Calculated properties

| Formula | Symmetry | Case | Functional | Electron effective mass [m_e] |
|---|---|---|---|---|
| In₃AlGa₂N₆ | P31m | -3% [0001] uniaxial strain | DFT-PBEsol | 0.10 |